First-principles data

Compound; Symmetry; System; Method; Remark; Result
tetragonal ordered CdTe0.75Se0.25; I-42m; -; r2SCAN+rVV10; -; "shear modulus 14 GPa; Young's modulus 37 GPa"
monoclinic CsSmW2O8; C2/c; -; HSE06; 4f levels left out; theoretical band gap 5.12 eV
orthorhombic Ti3Se; Cmcm; O in an interstitial position (O_{i}); r2SCAN; -; "binding energy of one added O atom 5.20 eV; volume that one added O atom takes up 0.8 Å³; change of the cell's net moment with one O atom added 0.00 μB"
tetragonal Zr16FeSi7; I422; -; r2SCAN; -; "shear modulus 79 GPa; Young's modulus 195 GPa"
orthorhombic TiGe; Pnma; -; r2SCAN; -; "lowest plasma frequency of any direction 1.98 eV; highest plasma frequency of any direction 2.06 eV; plasma frequency along a 1.98 eV; plasma frequency along b 2.01 eV; plasma frequency along c 2.06 eV; root-mean-square Fermi velocity 3.53 10⁵ m/s"
double perovskite NaLa2TaO6; -; -; HSE06; -; theoretical band gap 5.71 eV
tetragonal rutile SnO2; -; -; G0W0 from r2SCAN; -; theoretical excess of the least direct gap over the band gap by G0W0, before the exciton 0.00 eV
monoclinic CuSn2As3; Cc; -; r2SCAN; -; surface energy of the lowest termination of the easiest face 0.59 J/m²
CdGa2SnAs4; I-4; -; r2SCAN+rVV10; -; formation energy -0.29 eV per atom
cubic ZrN; -; (100) face, slab: large; BEEF-vdW, on RPBE's structures; -; adsorption energy of CO by BEEF-vdW -0.83 eV
orthorhombic Ca3C3Cl2; Cmcm; (010) face; r2SCAN+rVV10; -; surface energy 0.77 J/m²
tetragonal BaZn11; I41/amd; (321) face; r2SCAN; -; surface energy 1.01 J/m²